{"compound": "adlayer of PtCp on Pt(111)", "system": "A = 1.69 nm²", "method": "rev-vdW-DF2", "remark": "at best metastable in rev-vdW-DF2; a forced packing, past saturation", "eΦ at an adsorbate coverage of 5.9 per nm² [eV]": 4.65, "mean Bader charge per adsorbate at 5.9 per nm² [e]": 0.03}
{"compound": "layer of F adatoms on the Al-terminated (100) surface of NiAl", "system": "A = 1.0 nm²", "method": "rev-vdW-DF2", "remark": "may be far too high, as forms that rebuild the surface were set aside", "eΦ at an adsorbate coverage of 20.1 per nm² [eV]": 5.52, "mean Bader charge per adsorbate at 20.1 per nm² [e]": -0.91}